Crystal & Symmetry & Method & Mean atomic volume [Å3/atom] \\
\hline
cubic Ac$_2$MgGeO$_6$ & Fm-3m, no. 225 & r2SCAN & 12.2 \\